Computed values

[r²SCAN] Ta₂NbFe₃ (P4/mmm, #123): B0 = 198 GPa
[r²SCAN] Mg₂Zr₂Pd₃ (R3m, #160): B0 = 110 GPa
[r²SCAN] Mg₁₄HfSn (Amm2, #38): B0 = 46 GPa
[r²SCAN] Sc2ZrSe (Cmcm): B0 = 88 GPa
[r2SCAN+U] Sr₂CrSnO₆ (P4/mmm, #123): B0 = 175 GPa
[r2SCAN+rVV10] hexahydroborite (Ca[B(OH)₄]₂·2H₂O): B0 = 39 GPa
[r²SCAN] FeNi₆Ge (P4/mmm, #123): B0 = 210 GPa
[r2SCAN+U] MgNi₂O₄ (C2/m, #12): B0 = 181 GPa
[r²SCAN] Hf₄InC₂P (P-6m2, #187): B0 = 157 GPa
[r²SCAN] La3Ir2Ga4 (C2/m): B0 = 78 GPa
[r²SCAN] BaIr₂Zn₂B (P4/mmm, #123): B0 = 105 GPa
[r²SCAN] Na₂SnO₃ (sodium stannate) (C2/c, #15): B0 = 94 GPa
[r2SCAN+rVV10] Ca(NH₃)₂Cl₂ (Imma, #74): B0 = 20 GPa
[r2SCAN+U] Sr2MnSbO6 (I4/m): B0 = 150 GPa
[r²SCAN] ScZrTi₂P₂ (I4mm, #107): B0 = 140 GPa
[r²SCAN] BaCa₂Pt₂ (Cmc2₁, #36): B0 = 47 GPa
[r²SCAN] Mo₄InAlC₂ (P-6m2, #187): B0 = 194 GPa
[r²SCAN] Sc3Rh4Zn (R-3m): B0 = 157 GPa
[r²SCAN] Na₁₀CaSn₁₂ (I-43m, #217): B0 = 24 GPa
[r²SCAN] Ti₆O (P-31m, #162): B0 = 142 GPa
[r²SCAN] cubic copper diselenide: B0 = 72 GPa
[r²SCAN] CaSeO₄ (calcium selenate) (I4₁/a, #88): B0 = 88 GPa
[r²SCAN] Nb₅Pd₂ (I4/mmm, #139): B0 = 186 GPa
[r²SCAN] Rh₄IrPt₃ (C2/m, #12): B0 = 291 GPa